crystal  space group  case  theory  remark  calculated smallest valence-to-conduction band gap at the same k-point [eV]
W2MoSiC4  P3m1  (11-20) surface, 4.7 Å film  PBEsol  doubtful: the gap is so narrow that the bands may be crossed or inverted  0.088
Cd3Zn2Se2Te3  R3m  (11-20) surface, 6.5 Å film  HSE06  -  2.319
Se4Sr5Te(1 0 0)  I4/m  5.0-Å-thick slab  HSE06  -  3.204
Al3As2GaSb2  P3m1  -  HSE06  -  0.409
CaNbO4(1 1 0)  P-1  3.7-Å-thick slab  HSE06  -  4.462
CaNaP(1 1 0)  F-43m  14.2-Å-thick slab  PBEsol  -  1.592
GaAl2PSb2  Imm2  (100) surface, 4.2 Å film  PBEsol  -  1.616
YSbS3  P21/m  (010) surface, 6.1 Å film  HISS  -  2.144
As4HgIn4Se(11-20)  R3m  4.3-Å-thick slab  r2SCAN  -  1.965
strontium tellurate (SrTeO4)  P2/c  (0 1 0) surface, 12.1-Å-thick slab  HISS+SOC  -  4.821
BaSrTe2(11-20)  R3m  9.4-Å-thick slab  HSE06  -  2.623
F6PbZn(10-10)  R-3  7.6-Å-thick slab  HSE06  -  2.654